DFT (r2SCAN) run on monoclinic (P21/c) Hf0.25Zr0.75O2 with Ti on 3.12% of the cation sites, stress-free, one quasi-random Zr24Hf7TiO64 cell (remark: not checked against measurements) finished: mean optical permittivity = 4.84
r2SCAN+rVV10 run on tetragonal (P42/nmc) Hf0.5Zr0.5O2 with Gd on 6.25% of the cation sites, Si on 3.12% of the cation sites and compensating vacancies on 1.56% of the O sites, stress-free, one quasi-random Zr15Hf14Gd2SiO63 cell (remark: not checked against measurements) finished: mean optical permittivity = 4.83
hybrid DFT (HSE06) run on vacancy-compensated Ho-doped Pca2₁ HfO₂, Ho on 18.8% of cation sites and vacancies on 4.69% of O sites, stress-free, Hf₂₆Ho₆O₆₁ SQS supercell, one configuration (remark: not checked against measurements; the polar phase is strongly distorted) finished: mean optical permittivity = 4.27
DFT-PBEsol run on monoclinic (P21/c) Hf0.25Zr0.75O2 with La on 12.5% of the cation sites and compensating vacancies on 3.12% of the O sites, stress-free, one quasi-random Zr21Hf7La4O62 cell (remark: not checked against measurements) finished: mean optical permittivity = 5.11
r2SCAN+rVV10 run on P21/c HfO₂ with 3.12% of the cations replaced by Sr and 6.25% by Nb, stress-free, Hf₂₉Nb₂SrO₆₄ SQS supercell, one configuration (remark: not checked against measurements) finished: mean optical permittivity = 4.68
DFT (r2SCAN) run on P42/nmc tetragonal HfO₂ containing 6.25% scandium and 3.12% molybdenum on the metal sites, stress-free, Hf₂₉Sc₂MoO₆₄ SQS supercell, one configuration (remark: not checked against measurements; the tetragonal cell is distorted, and is tetragonal only on average) finished: mean optical permittivity = 4.79
DFT-PBEsol run on polar orthorhombic (Pca21) HfO2 with Y on 9.38% of the cation sites and V on 9.38% of the cation sites, stress-free, one quasi-random Hf26Y3V3O64 cell (remark: not checked against measurements; the cell is held, and may deform if free) finished: mean optical permittivity = 5.42
DFT-PBEsol run on P42/nmc tetragonal HfO₂ containing 6.25% lanthanum and 6.25% phosphorus on the metal sites, stress-free, Hf₂₈La₂P₂O₆₄ SQS supercell, one configuration (remark: not checked against measurements; the tetragonal cell is distorted, and is tetragonal only on average; the cell is held, and may deform if free) finished: mean optical permittivity = 4.99
DFT (LDA) run on tetragonal phase of Hf₀.₅Zr₀.₅O₂ (space group P42/nmc) with N and F substituted on 3.12% and 3.12% of the anion sites, respectively, stress-free, Hf₁₆Zr₁₆O₆₀N₂F₂ SQS supercell, one configuration (remark: not checked against measurements; the tetragonal cell is distorted, and is tetragonal only on average) finished: mean optical permittivity = 5.39
hybrid DFT (HSE06) run on P21/c HfO₂ with 12.5% of the cations replaced by Al and 6.25% by Mo, stress-free, Hf₂₆Al₄Mo₂O₆₄ SQS supercell, one configuration (remark: not checked against measurements) finished: mean optical permittivity = 4.31
r2SCAN+rVV10 run on tetragonal (P42/nmc) Hf₀.₅Zr₀.₅O₂ with S on 1.56% of the anion sites, stress-free, Hf₁₆Zr₁₆O₆₃S SQS supercell, one configuration (remark: not checked against measurements) finished: mean optical permittivity = 4.97
DFT (LDA) run on scandium- and chlorine-doped tetragonal Hf₀.₅Zr₀.₅O₂ (space group P42/nmc) with Sc on 6.25% of the cation sites and Cl on 3.12% of the anion sites, stress-free, Hf₁₅Zr₁₅Sc₂O₆₂Cl₂ SQS supercell, one configuration (remark: not checked against measurements; the tetragonal cell is distorted, and is tetragonal only on average) finished: mean optical permittivity = 5.35